Computed values

With RPBE//rev-vdW-DF2, we obtain for the reaction NiCp(NO)* → Ni(Cp)* + NO* on Ni/Si-terminated NiSi(111) an ETS − EIS, with the adsorbed reactant as initial state of 0.31 eV and a transition-state level on the energy profile, with the gas-phase reactant as zero of -1.02 eV.
Calculations on the gas-phase dissociative ionization e⁻ + C2H6 → C2H5 + H⁺ + 2 e⁻ (parent molecule: ethane) with r2SCAN-D4//ωB97X-D3(BJ) yield an Eth (thermochemical, 0 K) of 17.65 eV.
With r2SCAN+rVV10//rev-vdW-DF2, we obtain for the reaction Ru(OH)* → Ru* + OH* on Ru(10-15) (remark: the same calculation in rev-vdW-DF2 missed its lab check) an ETS − EIS, with the adsorbed reactant as initial state of 0.62 eV.
Calculations on the gas-phase reaction TiF4 + H2 → TiHF3 + HF with transition-state theory on CCSD(T)//PBE0-D3(BJ) (remark: not checked against measurements; the saddle lies below the separated products) yield a log10 of the pseudo-first-order rate coefficient (s⁻¹) at 200 °C under 100 Pa of the co-reactant of -15.4, a log10 of the pseudo-first-order rate coefficient (s⁻¹) at 300 °C under 100 Pa of the co-reactant of -11.9 and a log10 of the pseudo-first-order rate coefficient (s⁻¹) at 400 °C under 100 Pa of the co-reactant of -9.4.